Simulation summary

The nitrogen-strontium pair (NO–SrLa) in hexagonal La2O3 (P-3m1) (charge +3, spin 1/2, on the O site with 4 La at a mean 2.39 Å, about C1 symmetry, nucleus: La with 6 O at 2.34 to 2.64 Å and 1 N at 3.29 Å, 3.29 Å from the atom with the most spin) was studied in HSE06 hybrid DFT (remark: the isotropic part lacks core polarization), where its ¹³⁹La isotropic hyperfine coupling constant equals 7.07 MHz and its ¹³⁹La dipolar hyperfine term A_dip (A∥ = A_iso + 2A_dip) equals 1.83 MHz.